{"compound": "Cu(100) (clean surface)", "system": "inhibitor layer of butanethiol (bound by BuSH → C4H9S* + ½ H2), 1.01 nm² slab cell, inhibitor loading 1.0 molecules/nm²", "method": "r2SCAN+rVV10", "average S-Cu bond length to the surface [Å]": 2.29, "mean charge of a molecule's largest adsorbed fragment from Bader analysis [e]": -0.42, "difference in cell dipole moment, inhibited minus uninhibited surface (positive if its positive end points outward) [e Å]": 0.47}